Simulation summary

amorphous Ga-Zn oxide (Ga:Zn = 1:2), O atom (neighbours Zn at 1.83 Å (which has 3 O), Zn at 1.90 Å (4 O), Zn at 1.98 Å (4 O); 2.98 Å from the defect) at an O vacancy (charge +2; the missing O was bonded to 4 Zn; nearest metals Zn at 1.9 Å, Zn at 2.1 Å, Zn at 2.4 Å, Zn at 3.0 Å and Zn at 3.3 Å), 1 eV broadening, energy scale calibrated to ZnO's measured peak | LAK with a full core hole on r2SCAN geometries (remark: not checked against measurements; a learned potential made the glass) | O K-edge absorption intensity at the top of peak 1 of 4 (as a cross section) 0.88 Mb | peak absorption cross section at the oxygen K edge (2nd peak out of 4) 0.74 Mb | maximum cross-section of the 3rd of 4 peaks in the O K-edge absorption spectrum 0.58 Mb | O K-edge XAS peak cross-section (peak 4 of 4) 0.46 Mb
a-InGaZnO (In:Ga:Zn = 2:1:3), O atom (neighbours Zn at 1.89 Å (which has 4 O), Ga at 2.10 Å (5 O), In at 2.19 Å (5 O), In at 2.37 Å (6 O), Zn at 2.50 Å (5 O)), melt-quench model no. 5, without defects, 1 eV smearing, energy calibration from the experimental ZnO peak position | LAK with a full core hole on r2SCAN geometries (remark: not checked against measurements; a learned potential made the glass) | O K-edge absorption intensity at the top of peak 1 of 2 (as a cross section) 1.02 Mb | peak absorption cross section at the oxygen K edge (2nd peak out of 2) 0.73 Mb
low-density amorphous InGaZnO4 (5.24 g/cm³), O atom (neighbours Ga at 1.85 Å (which has 4 O), Zn at 1.93 Å (4 O), In at 2.17 Å (6 O); 3.27 Å from the defect) at an O vacancy (charge 0; the missing O was bonded to 1 Ga and 2 Zn; nearest metals Ga at 1.6 Å, Zn at 1.7 Å, Zn at 2.1 Å, Zn at 2.9 Å and Ga at 3.0 Å), 1 eV smearing, energy calibration from the experimental ZnO peak position | r2SCAN with half a core hole (remark: not checked against measurements; a learned potential made the glass; includes a lasting rearrangement of the glass) | O K-edge absorption intensity at the top of peak 1 of 3 (as a cross section) 1.28 Mb | peak absorption cross section at the oxygen K edge (2nd peak out of 3) 0.46 Mb | maximum cross-section of the 3rd of 3 peaks in the O K-edge absorption spectrum 0.47 Mb
amorphous In-Ga oxide (In:Ga = 2:1), O atom (neighbours In at 2.07 Å (which has 5 O), In at 2.08 Å (5 O), In at 2.11 Å (6 O)), defect-free, quenched sample 6, 1 eV broadening, energy scale calibrated to ZnO's measured peak | r2SCAN with half a core hole (remark: not checked against measurements; a learned potential made the glass) | O K-edge absorption intensity at the top of peak 1 of 4 (as a cross section) 1.36 Mb | peak absorption cross section at the oxygen K edge (2nd peak out of 4) 0.78 Mb | maximum cross-section of the 3rd of 4 peaks in the O K-edge absorption spectrum 0.51 Mb | O K-edge XAS peak cross-section (peak 4 of 4) 0.52 Mb